DFT results

An O atom (bonded to 3 In and 1 Ga; 3.78 Å from the defect) at interstitial H (charge +1; as a hydroxyl; nearest metals In at 2.5 Å, Ga at 2.6 Å, In at 2.7 Å, In at 2.7 Å and In at 2.8 Å) in amorphous multicomponent oxide with In, Ga and Zn cations in a mole ratio of 3:1:1 was studied in HSE06 on r2SCAN geometries (remark: such values missed their lab check; a learned potential made the glass), where its quadrupole coupling C_Q of ¹⁷O equals -1.33 MHz. *NH2 → *NH + *H over Ni(111) was studied in RPBE//rev-vdW-DF2, where its activation barrier from the adsorbed reactant equals 0.87 eV. H2S on Si(111) whose top Si atoms each carry one OH (molecular adsorption, coverage 0.87 nm⁻²) was studied in RPA@PBEsol//r2SCAN+rVV10 (remark: not checked against measurements; an idealized termination), where its adsorption energy (negative if bound) equals -0.29 eV. An O atom (neighbours Ga at 1.82 Å (which has 4 O), In at 2.10 Å (4 O), In at 2.23 Å (5 O); 3.16 Å from the defect) at an O vacancy (charge +2; the missing O was bonded to 1 In and 2 Zn; nearest metals In at 2.3 Å, Zn at 2.5 Å, Zn at 2.8 Å, Ga at 3.2 Å and Ga at 3.4 Å) in InGaZnO4 in a low-density amorphous state at 4.75 g/cm³ was studied in LAK with a full core hole on r2SCAN geometries (remark: such values missed their lab check; a learned potential made the glass), where its shift of the onset of the O K-edge absorption (relative to the same atom without the defect) equals -0.99 eV and its shift of the centroid of the O K-edge absorption (relative to the same atom without the defect) equals -0.08 eV. Y,Ta-codoped polar orthorhombic ZrO2 (Pca2₁) with 6.25% Y and 6.25% Ta on the cation sites (-2% biaxial strain relative to the polar phase's (001) plane, lowest-energy orientation for this phase, one Zr28Y2Ta2O64 SQS cell) was studied in r2SCAN+rVV10, where its mean Bader charge of Y equals 2.25 e, its mean Bader charge of Zr equals 2.69 e, its mean Bader charge of Ta equals 3.03 e and its mean Bader charge of O equals -1.34 e. Within RPBE//r2SCAN+rVV10, the reaction N(surface) + 3/2 Br2(g) → 3 Br(surface) + 1/2 N2(g) on AlN(10-10), initially unterminated, after 4.3 N/nm² were exchanged for 3 Br each (surface area of 0.93 nm² per cell) (remark: not checked against measurements; a rebuilt layer, which a real surface needn't reach) is found to have a mean reaction energy (from zero up to this coverage) of -2.78 eV. fluorinated wurtzite ZnO(0001), with 5.6 bridging F per nm², after replacing 0.9 O per nm² by 2 F each (1.08 nm² cell) was studied in r2SCAN+rVV10 (remark: a rebuilt layer, which a real surface needn't reach; the polar slab has an unscreened field), where its shift of the vacuum level from the unmodified surface (against the potential deep in the slab) equals 0.19 eV. Within HSE06 on r2SCAN geometries, an O atom (bonded to 1 In and 3 Zn; 3.24 Å from the defect) at interstitial H (charge -1; as a hydroxyl; nearest metals Ga at 2.4 Å, Zn at 2.6 Å, In at 3.0 Å, Ga at 3.1 Å and Zn at 3.3 Å) in amorphous In-Ga-Zn oxide (In:Ga:Zn = 1:3:2) (remark: such values missed their lab check; a learned potential made the glass; metals trap two of the electrons, and in HSE06 such forms are almost never as stable as charge +1; includes a lasting rearrangement of the glass) is found to have a quadrupole coupling C_Q of ¹⁷O of -3.37 MHz. Within rev-vdW-DF2//r2SCAN+rVV10, SiH3(NMe2) adsorbed on bare anatase TiO2(101) (coverage 0.86 per nm², intact) (remark: not checked against measurements) is found to have an adsorption energy (negative if bound) of -1.00 eV. Within r2SCAN ΔSCF on r2SCAN+rVV10 geometries, an O atom (bonded to O and Si of the surface) of adsorbed atomic O on alpha-quartz SiO2(0001) bearing 9.7 geminal silanol groups per square nanometer (surface coverage 0.70 nm⁻²) (remark: its lab check passed, but had no case like this; at best metastable, as a reacted form is lower; a bond of the surface opens; less sure, as electrons probably drifted into a level that the hole pulls down) is found to have a core-level O 1s binding energy (from the vacuum level of the adsorbate-free surface, calibrated to one measured line) of 538.96 eV, a core-level O 1s binding-energy shift (relative to the substrate's own line) of 0.95 eV and a final-state (screening) part of the O 1s shift (relative to the substrate's own line) of -0.36 eV. Within r2SCAN+rVV10, one Ru atom on a perfect, vacancy-free 1H-MoSe2 ML sheet (freestanding) (at the highest point of the minimum-energy path through the sheet) is found to have a deformation energy of the sheet of 4.32 eV. Within ωB97M-V//ωB97X-D3(BJ), C2F5I⁺ → I⁺ + C2F5 in the gas phase (parent molecule: pentafluoroiodoethane) (remark: not checked against measurements) is found to have a dissociation energy at 0 K of 2.38 eV.